Compound & System & Theory & Remark & Al solution energy referenced to α-Al2O3 and m-ZrO$_{2}$ [eV per Al] & Doping-induced change in the vacuum level difference (dopant-side surface minus opposite surface) [eV] \\
\hline
unsupported (-111) nanosheet comprising 6 cationic layers of m-ZrO$_{2}$ (P21/c) & 2×1 in-plane supercell, bare slab, 2 Al replacing Zr plus 1 O vacancy in a 89 Å² cell, dopants in the topmost cation layer & PBEsol on r2SCAN+rVV10 geometries & not checked against measurements & 0.706 & -0.36 \\